DFT results

crystal; system; functional; remark; result
elementary step Mo(HI)(NH)* → Mo(NH)* + HI* on the Mo/N termination of β-Mo2N(001); -; r2SCAN+rVV10//rev-vdW-DF2; the same calculation in rev-vdW-DF2 missed its lab check; barrier height from the adsorbed reactant to the transition state 0.44 eV
NHNH(ads) → NHN(ads) + H(ads) on the Rh(211) surface; -; optB88-vdW//rev-vdW-DF2; the same calculation in rev-vdW-DF2 missed its lab check; "barrier height from the adsorbed reactant to the transition state 1.07 eV; ETS − E(gas-phase reactant) -1.46 eV"
surface reaction Ta(NH2)I3(ads) → Ta(HI)(NH)I2(ads) on N-terminated ε-TaN(10-11); -; optB88-vdW//rev-vdW-DF2; "the same calculation in rev-vdW-DF2 missed its lab check; the barrier may be far too high, as the path may not begin at the reactant's lowest pose; only an estimate, as no saddle converged"; barrier height from the adsorbed reactant to the transition state 1.78 eV
MoCl2(ads) → MoCl(ads) + Cl(ads) on the Mo(321) surface; -; rev-vdW-DF2; this method missed its lab check; barrier height from the adsorbed reactant to the transition state 0.17 eV
decomposition of adsorbed SiI2N(C(CH3)(NCH(CH3)2))(CH(CH3)2) to adsorbed SiIN(C(CH3)(NCH(CH3)2))(CH(CH3)2) and an adsorbed iodine atom on the Ni/Si-terminated (111) surface of NiSi; -; rev-vdW-DF2; "this method missed its lab check; the saddle has no imaginary mode on a rigid slab; close to its periodic image, so may depend on the cell's size"; barrier height from the adsorbed reactant to the transition state 0.10 eV
CO2 dissociation to CO + O on Ru(0001) with 9.8 preadsorbed CO per nm²; cell cross-section 1.02 nm^2; RPBE//rev-vdW-DF2; "the barrier may be too high, as the path starts above the reactants' lowest state; the reactant is unbound in this method, so this means little"; barrier height from the adsorbed reactant to the transition state 1.23 eV
decomposition of adsorbed SiClOC(CH3)(CHC(CH3)(O)) to adsorbed acetylacetonate and adsorbed SiCl on the silicon-terminated (011) surface of IrSi (indexed with b < a < c); acac: acetylacetonate; rev-vdW-DF2; this method missed its lab check; barrier height from the adsorbed reactant to the transition state 1.25 eV
C-O bond scission in adsorbed CO to give C* + O* on Al/Ir-terminated IrAl(110); -; rev-vdW-DF2; this method missed its lab check; "barrier height from the adsorbed reactant to the transition state 2.81 eV; ETS − E(gas-phase reactant) 0.62 eV"
surface reaction Ta(CH3O)5(ad) → Ta(CH3O)4(ad) + CH3O(ad) on Al-terminated Al3Ta(110) after deposition of 17.2 Al atoms/nm²; cell cross-section 1.86 nm^2; optB88-vdW//rev-vdW-DF2; "the same calculation in rev-vdW-DF2 missed its lab check on clean surfaces' barriers; the barrier may be too high, as the path starts above the reactants' lowest state"; "barrier height from the adsorbed reactant to the transition state 0.78 eV; ETS − E(gas-phase reactant) -1.55 eV"
CH3CH(ads) → CH3C(ads) + H(ads) on NiAl(110) with mixed Al/Ni termination; -; r2SCAN+rVV10//rev-vdW-DF2; the same calculation in rev-vdW-DF2 missed its lab check; barrier height from the adsorbed reactant to the transition state 0.32 eV
bond-breaking step CH4* → CH3* + hydrogen adatom on iridium (111) with a preadsorbed CH3C density of 5.8 nm⁻²; cell cross-section 1.03 nm^2; rev-vdW-DF2; this method missed its lab check on clean surfaces' barriers; "barrier height from the adsorbed reactant to the transition state 0.96 eV; Ea,rev (from separately adsorbed products) 0.81 eV; ETS − E(gas-phase reactant) 0.74 eV; ETS(covered) − ETS(clean), both relative to the gas phase 0.30 eV"
conversion of surface-bound SiH2OC(CH3)(CHC(CH3)(O)) to surface-bound SiHOC(CH3)(CHC(CH3)(O)) plus one H adatom on the silicon-terminated (011) face of MnP-type RhSi (b the shortest axis, c the longest); -; r2SCAN+rVV10//rev-vdW-DF2; the same calculation in rev-vdW-DF2 missed its lab check; barrier height from the adsorbed reactant to the transition state 0.22 eV